one-shot HSE06 on r2SCAN+rVV10 orbitals and geometries gives a free-standing (-111) film of 6 cation layers cut from monoclinic (P21/c) HfO2 (with 2 H2O taken up on each face, doped with 2 N for O and 1 O vacancy per 44 Å² cell, dopants in the second cation layer) (remark: the same calculation in r2SCAN+rVV10 missed its lab check) a segregation energy relative to dopants at the film center (negative when segregation is favored) of -0.022 eV per N.